crystal  symmetry  theory  ΔEf [eV per atom]
Ba3TiO5  P-43m  MS2  -2.9